DFT results

SnGe$_4$Si$_7$ (space group P3m1, trigonal), (0001) biaxial strain, ε = +1.5% by DFT-r2SCAN => calculated E$_{gap}$ 0.15 eV
SiI$_3$At (space group Pmn2$_1$, orthorhombic), 2 GPa by HSE06+D3 => conduction-band effective mass 0.66 m₀
ordered Cu$_2$Si$_{0.5}$Ge$_{0.5}$Te$_3$ (space group Cm, monoclinic) by DFT-r2SCAN => atomic volume 26.4 Å³ per atom
Ti$_2$NbSn (space group Cmcm, orthorhombic) by vdW-DF3-opt2 => near-Fermi-level density of states (DOS, window half-width ≈ 0.2 eV) 0.943 states/eV per atom
FeMgIn$_3$ (space group Pm-3m, cubic) by PET-OMat-S (machine-learned potential) (remark: not the ground state) => ΔH$_f$ 0.21 eV atom⁻¹
ordered Mg$_{0.875}$Zn$_{0.125}$ (space group P-6m2, hexagonal), -0.5% uniaxial strain parallel to [1-100] by SevenNet-0 (machine-learned potential) => elastic strain energy 0.046 meV atom⁻¹, applied uniaxial stress (σ > 0 for tension) -0.128 GPa
BaFeSbO$_6$ (space group P312, trigonal), spin-unpolarized by DFT-PBEsol => atomic volume 14.4 Å³ per atom
InB3AsSb3 (space group Pmm2) by mTASK => near-Fermi-level density of states (DOS, window half-width ≈ 0.2 eV) 0.186 states/eV per atom
AuBSe2 (space group I-42d) by EV93 => calculated direct gap E$_g$,dir 0.979 eV
ZrW$_3$SSe$_7$ (space group Cm, monoclinic) by rev-vdW-DF2 => calculated E$_{gap}$ 0.00 eV
HfZr$_6$In (space group Amm2, orthorhombic), +0.8% uniaxial strain parallel to [001] by PET-OMat-S (machine-learned potential) => elastic strain energy 0.438 meV atom⁻¹, applied uniaxial stress (σ > 0 for tension) 0.761 GPa
Ti2V4MoWGe4 (space group Cm) by DFT-HSE06 => calculated E$_{gap}$ 0.00 eV
CrZn$_{12}$ (space group Im-3, cubic), same cell size and shape as CrAl$_{12}$ by DFT (LDA) => magnetic moment per atom 0.21 μB per atom
ordered Ba$_{0.5}$Ca$_{0.5}$PdSi (space group P4mm, tetragonal) by OFR2 => near-Fermi-level density of states (DOS, window half-width ≈ 0.2 eV) 0.669 states/eV per atom
InPbGaF$_6$ (space group P312, trigonal) by DFT-r2SCAN => calculated direct gap E$_g$,dir 3.608 eV
B1 CaO, (110) biaxial strain, ε = -3.6% by DFT-HSE06 => calculated E$_{gap}$ 5.13 eV [experiment: unstrained CaO (Fm-3m): band gap 7.03 eV]
CaMg$_2$Pt (space group Cmcm, orthorhombic) by SCAN (remark: doubtful: it includes the strain energy of another functional's geometry) => ΔH$_f$ -0.79 eV atom⁻¹
InGa2Al3Sb6 (space group R3) by DFT-PBEsol => elastic stiffness c33 105.8 GPa, elastic stiffness c44 21.91 GPa, Poisson's ratio (Voigt–Reuss–Hill average) 0.273, theoretical Vickers hardness (H$_v$, empirical model) 4.133 GPa, v$_L$ (polycrystal) 4.209 km s⁻¹, polycrystalline transverse sound velocity 2.353 km s⁻¹
As$_2$S$_2$Se (space group Pnnm, orthorhombic) by DFT-r2SCAN (remark: doubtful: the gap is so narrow that the bands may be crossed or inverted) => calculated E$_{gap}$ 0.06 eV [experiment: As2S2Se (amorphous): optical gap 1.79 eV (298 K, photon energy where absorption coefficient is about 8 cm-1, optical transmission)]
tetragonal Sr₂HfNbO₆ (space group P4/mmm) by DFT-PBEsol => calculated E$_{gap}$ 0.00 eV
HfZr$_2$N (space group Cmc2$_1$, orthorhombic), (010) biaxial strain, ε = -3% by DFT-PBEsol => atomic volume 16.7 Å³ per atom
MoNi$_9$As$_2$ (space group P4/mmm, tetragonal), (110) biaxial strain, ε = +3.6% by WC => near-Fermi-level density of states (DOS, window half-width ≈ 0.4 eV) 1.063 states/eV per atom
Y2Au3Si (space group Pmm2), +1.5% biaxial strain in the (100) plane, other dimensions held by vdW-DF-C09 => near-Fermi-level density of states (DOS, window half-width ≈ 0.2 eV) 0.471 states/eV per atom
MgCu$_2$F$_{12}$ (space group P-4m2, tetragonal) by r2SCAN+D3(BJ) => a 5.583 Å, unit-cell parameter c 6.092 Å, mass density 3.317 g/cm^3, mean nearest-neighbor separation 1.808 Å, minimum first-shell distance around Cu 1.740 Å, longest Cu bond length in the first coordination shell 1.792 Å